Computed values

* HfZrTi2N4 (R-3m), O substituting for N (next to 3 Hf and 3 Ti), 6.25% O: optB88-vdW electronic DOS in a window of about ±0.4 eV centered on the Fermi energy 0.391 states/eV per atom
* GaZnMg14 (P-6m2): OFR2 electronic DOS in a window of about ±0.4 eV centered on the Fermi energy 0.366 states/eV per atom
* LaB2C (R-3m): r²SCAN+SOC electronic DOS in a window of about ±0.4 eV centered on the Fermi energy 0.277 states/eV per atom
* Mo2TaN3 (P-31m), neutral vacant molybdenum site (Va_{Mo}) (site 1 of 3), 36-atom cell: vdW-DF-C09 (remark: doubtful: the average over energy may be far from the value at the Fermi level itself, and can even change the other way) electronic DOS in a window of about ±0.4 eV centered on the Fermi energy 0.360 states/eV per atom